{"formula": "AlGa2SbAs2", "sg": "P3m1, no. 156", "xc": "GGA-PBEsol", "G_H [GPa]": 35.29, "Young's modulus E in the Hill approximation [GPa]": 89.12, "second-order elastic constant C11 [GPa]": 114.6, "second-order elastic constant C12 [GPa]": 41.49, "second-order elastic constant C13 [GPa]": 31.26, "second-order elastic constant C33 [GPa]": 126.6}
{"formula": "AgCuIn intermetallic", "sg": "I4mm, no. 107", "case": "ε_[001] = +0.5%, uniaxial", "xc": "MACE-MPA-0 (machine-learned potential)", "average volume per atom [Å³/atom]": 17.4}